First-principles data

harmonic transition-state theory on RPBE//rev-vdW-DF2 run on reaction Ni(CH3C(O)CHC(CH2)O)(acac)* → Ni(acac)* + CH3C(O)CHC(CH2)O* on Al-terminated Ni2Al3(10-11), acac: acetylacetonate (remark: the barrier may be far too high, as the path may not begin at the reactant's lowest pose) finished: log10 of the forward rate constant in s⁻¹ at 200 °C = 4.6, log10 of the forward rate constant in s⁻¹ at 300 °C = 6.1, log10 of the forward rate constant in s⁻¹ at 400 °C = 7.1, log₁₀(k_−1/s⁻¹), reverse step, per site with θ = 1 for each reacting adsorbate, T = 300 °C = -6.4
harmonic transition-state theory on optB88-vdW//rev-vdW-DF2 run on reaction Ru(acac)2(CO)2* → Ru(acac)2(CO)* + CO* on Ru(0001) precovered with 5.7 CO per nm², 1.59 nm² cell, acac: acetylacetonate (remark: the same calculation in rev-vdW-DF2 missed its lab check on clean surfaces' barriers; may be too fast, as any rise to the separated fragments isn't counted) finished: log10 of the forward rate constant in s⁻¹ at 200 °C = 10.2, log10 of the forward rate constant in s⁻¹ at 300 °C = 10.8, log10 of the forward rate constant in s⁻¹ at 400 °C = 11.2
harmonic transition-state theory on optB88-vdW//rev-vdW-DF2 run on reaction Sc(MeCp)2* → Sc(MeCp)* + (MeCp)* on Sc/Si-terminated ScSi(010) (axes c < a < b) (remark: the same calculation in rev-vdW-DF2 missed its lab check on barriers; a much lower path may exist; DFT didn't follow the whole path) finished: log10 of the forward rate constant in s⁻¹ at 200 °C = -2.0, log10 of the forward rate constant in s⁻¹ at 300 °C = 0.6, log10 of the forward rate constant in s⁻¹ at 400 °C = 2.5, log₁₀(k_−1/s⁻¹), reverse step, per site with θ = 1 for each reacting adsorbate, T = 300 °C = 7.2
harmonic transition-state theory on optB88-vdW//rev-vdW-DF2 run on the reaction MoCp(CO)2(NO)* → Mo(cyclo[CCHCHCHCH])(CO)2(NO)* + H* on Mo(110) precovered with 9.1 NH per nm², 1.75 nm² cell (remark: the same calculation in rev-vdW-DF2 missed its lab check on clean surfaces' barriers; the layer has a lower arrangement that the search missed; the barrier may be too high, as the path starts above the reactants' lowest state; may be too fast, as any rise to the separated fragments isn't counted) finished: log10 of the forward rate constant in s⁻¹ at 200 °C = -8.7, log10 of the forward rate constant in s⁻¹ at 300 °C = -4.8, log10 of the forward rate constant in s⁻¹ at 400 °C = -2.1, log10(s_r) at 300 °C, with s_r the reactive sticking coefficient without blocking by the layer = 0.0
harmonic transition-state theory on rev-vdW-DF2 run on reaction Rh(hfac)(CO)2* → Rh(hfac)(CO)* + CO* on Rh(111) precovered with 4.5 C2H5 per nm², 1.57 nm² cell, hfac: hexafluoroacetylacetonate (remark: this method missed its lab check on clean surfaces' barriers; may be too fast, as any rise to the separated fragments isn't counted) finished: log10 of the forward rate constant in s⁻¹ at 200 °C = 12.0, log10 of the forward rate constant in s⁻¹ at 300 °C = 12.1, log10 of the forward rate constant in s⁻¹ at 400 °C = 12.2, log10(s_r) at 300 °C, with s_r the reactive sticking coefficient without blocking by the layer = 0.0
harmonic transition-state theory on optB88-vdW//rev-vdW-DF2 run on dissociation of adsorbed CH₃CHCH₂ into adsorbed CH₂CHCH₂ and H on CO-precovered Ir(211) (7.3 CO per nm²), lateral cell area: 1.09 nm² (remark: the same calculation in rev-vdW-DF2 missed its lab check on clean surfaces' barriers; the layer rearranges into a higher form than its reference, and a lower one may exist; the layer has a lower arrangement that the search missed; the barrier may be too high, as the path starts above the reactants' lowest state) finished: log10 of the forward rate constant in s⁻¹ at 200 °C = 8.0, log10 of the forward rate constant in s⁻¹ at 300 °C = 8.7, log10 of the forward rate constant in s⁻¹ at 400 °C = 9.3
harmonic transition-state theory on RPBE//rev-vdW-DF2 run on the reaction AlH(N(CH3)2)* → AlH* + N(CH3)2* on Al/Cu-terminated θ-CuAl2(101) finished: log10 of the forward rate constant in s⁻¹ at 200 °C = 2.7, log10 of the forward rate constant in s⁻¹ at 300 °C = 4.5, log10 of the forward rate constant in s⁻¹ at 400 °C = 5.8, log₁₀(k_−1/s⁻¹), reverse step, per site with θ = 1 for each reacting adsorbate, T = 300 °C = 4.9
harmonic transition-state theory on r²SCAN+rVV10//rev-vdW-DF2 run on reaction SiHCl₃* → SiCl₃* + H* on Si-terminated tetragonal WSi₂(112) precovered with 4.8 CH₃ per nm², lateral cell area: 1.24 nm² (remark: the same calculation in rev-vdW-DF2 missed its lab check on clean surfaces' barriers; the layer rearranges into a higher form than its reference, and a lower one may exist; may be too fast, as any rise to the separated fragments isn't counted) finished: log10 of the forward rate constant in s⁻¹ at 200 °C = -4.7, log10 of the forward rate constant in s⁻¹ at 300 °C = -1.8, log10 of the forward rate constant in s⁻¹ at 400 °C = 0.3, log10(s_r) at 300 °C, with s_r the reactive sticking coefficient without blocking by the layer = -15.5
harmonic transition-state theory on rev-vdW-DF2 run on reaction Zr(CH3O)(MeCp)(CH3)* → Zr(CH3O)(CH3)* + (MeCp)* on Al-terminated D023-ZrAl3(110) (remark: this method missed its lab check on barriers; the barrier may be too low, as DFT didn't follow the whole path; a much lower path may exist) finished: log10 of the forward rate constant in s⁻¹ at 200 °C = -2.0, log10 of the forward rate constant in s⁻¹ at 300 °C = 0.7, log10 of the forward rate constant in s⁻¹ at 400 °C = 2.6, log₁₀(k_−1/s⁻¹), reverse step, per site with θ = 1 for each reacting adsorbate, T = 300 °C = 5.5
harmonic transition-state theory on r²SCAN+rVV10//rev-vdW-DF2 run on the reaction Ti(CH3CH(CH3)O)4* → Ti(CH3CH(CH3)O)3(CH3C(CH3)O)* + H* on Si-terminated C54-TiSi2(111) precovered with 7.7 Cl per nm², 1.82 nm² cell (remark: the same calculation in rev-vdW-DF2 missed its lab check on clean surfaces' barriers; the surface itself rearranges; an adsorbed state may be short-lived; the layer rearranges into a higher form than its reference, and a lower one may exist; may include a further rebuilding of the surface; may be too fast, as any rise to the separated fragments isn't counted) finished: log10 of the forward rate constant in s⁻¹ at 200 °C = -3.5, log10 of the forward rate constant in s⁻¹ at 300 °C = -1.1, log10 of the forward rate constant in s⁻¹ at 400 °C = 0.6
harmonic transition-state theory on optB88-vdW//rev-vdW-DF2 run on reaction SiH3Cl* → SiH2Cl* + H* on Si-terminated CoSi2(111) precovered with 2.7 Me-amd per nm², 1.49 nm² cell, Me-amd: N,N'-dimethylacetamidinate (remark: the same calculation in rev-vdW-DF2 missed its lab check on clean surfaces' barriers; the layer has a lower arrangement that the search missed; DFT didn't follow the whole path) finished: log10 of the forward rate constant in s⁻¹ at 200 °C = 9.6, log10 of the forward rate constant in s⁻¹ at 300 °C = 10.1, log10 of the forward rate constant in s⁻¹ at 400 °C = 10.4
harmonic transition-state theory on optB88-vdW//rev-vdW-DF2 run on Pt(1,5-cyclooctadiene)* → Pt(cyclo[CH₂CH₂CHCHCH₂CHCHCH])* + H* on the Pt(111) surface, cod: 1,5-cyclooctadiene (remark: the same calculation in rev-vdW-DF2 missed its lab check on barriers) finished: log10 of the forward rate constant in s⁻¹ at 200 °C = 2.5, log10 of the forward rate constant in s⁻¹ at 300 °C = 4.3, log10 of the forward rate constant in s⁻¹ at 400 °C = 5.6, log₁₀(k_−1/s⁻¹), reverse step, per site with θ = 1 for each reacting adsorbate, T = 300 °C = 7.2